DFT results

| formula | space group | system | method | remark | result |
|---|---|---|---|---|---|
| the gas-phase ligand exchange Rh(C2H4)2(acac) + BH3 → RhH(C2H4)2 + BH2OC(CH3)(CHC(CH3)(O)) | - | acac: acetylacetonate | r2SCAN-D4//ωB97X-D3(BJ) | not checked against measurements | enthalpy change of the reaction at 298 K -41.1 kJ mol⁻¹ |
| gaseous BH(AsH3) | - | name: (arsine)hydridoboron | binary-encounter-Bethe (BEB) theory on Hartree-Fock orbitals with an ωB97M-V threshold | not checked against measurements; a ground state's spin is unsure; a species has a lower, rearranged form | total ionisation cross section σ_ion for 8 eV electrons 0.236 Å²; total ionisation cross section σ_ion for 10 eV electrons 0.839 Å²; total ionisation cross section σ_ion for 12 eV electrons 1.43 Å²; total ionisation cross section σ_ion for 15 eV electrons 2.33 Å²; total ionisation cross section σ_ion for 20 eV electrons 4.22 Å²; total ionisation cross section σ_ion for 30 eV electrons 6.54 Å² |
| electron-induced cleavage of a free SiH2(OH)2 molecule into neutral SiH2(OH), the OH⁺ fragment ion and 2 outgoing electrons | - | - | B2GP-PLYP-D3(BJ)//ωB97X-D3(BJ) | not checked against measurements | thermodynamic threshold (T = 0 K) 18.49 eV |
| zinc-blende GaSb | F-43m | Mg on Ga's site, in the growth that favours it most, with chemical potentials relative to the elements of -0.82 eV for Mg and -0.42 eV for Ga | r2SCAN+rVV10 with HSE06 band edges | an unsure finite-size correction; not checked against measurements | defect formation energy of the -1 charge state for E_F at the valence band edge 0.86 eV; midgap formation energy 0.42 eV |